Computed values

formula, symmetry, case, functional, remark, result
NbMn2, Fd-3m, (331) surface, r2SCAN+rVV10, -, specific surface energy 2.73 J/m^2
FeScGe, P-62m, (11-20) facet, r2SCAN, -, specific surface energy 1.63 J/m^2
GaLiGeSiN4, Pc, -, r2SCANh, -, formation energy from the elements -0.86 eV/atom
MnRuCu3As, P4/nmm, -, r2SCAN, the magnetic order is undecided, maximum on-site magnetic moment 3.83 μB; magnetic polarization J 0.58 T; magnitude of the spin polarisation P at the Fermi energy 1 %; energy change from FM to the most stable non-FM ordering 0.0 meV per magnetic atom